First-principles data

cubic ordered GaAs0.75P0.25 (P-43m, No. 215) by DFT (PBE) → highest zone-centre vibration of the computed cell 321.9 cm⁻¹, energy of mixing from GaAs and GaP in the F-43m structure 6.843 meV/atom
orthorhombic ordered Al0.5In0.25Ga0.25As0.5Sb0.5 (Pmm2, No. 25) by PBE+D3(BJ) (remark: doubtful: the gap is so narrow that the bands may be inverted) → mean electron effective mass 0.13 m_e